## ordered Hf0.5Zr0.5O2 in Pc, monoclinic, defect pair of an yttrium-for-hafnium substitution and an aluminum-for-zirconium substitution, polar orthorhombic phase, Hf and Zr in alternate (001) planes, charge -1, spin 1/2, about C1 symmetry, nucleus: Zr with 7 O at 2.02 to 2.40 Å, 2.4 Å from the atom with the most spin
PBEsol on HSE06 geometries results
remark: this charge is never the stable one; the isotropic part is numerically unsure by about 3 MHz; the isotropic part lacks core polarization
a_iso(⁹¹Zr): 6.50 MHz